Within DFT (PBEsol), hexagonal NbCu2Al in P63/mmc is found to have an elastic modulus C33 of 302.2 GPa, an elastic modulus C44 of 79.81 GPa, a Hill-averaged Poisson ratio of 0.296, a polycrystalline longitudinal sound velocity of 6.072 km/s, an aggregate shear-wave velocity VS of 3.266 km/s and an elastic Debye temperature θD of 450.3 K.